Cu: the Cu(100) surface with 1 Cu, 1 O and 1 H added, structure 36712e was studied in PBEsol, where its energy relative to the starting structure equals -0.56 eV.

Within r2SCAN+rVV10, NaAg₂BiCl₆ (sodium silver bismuth chloride) (#148) is found to have a volume per atom of 25.8 A^3/atom.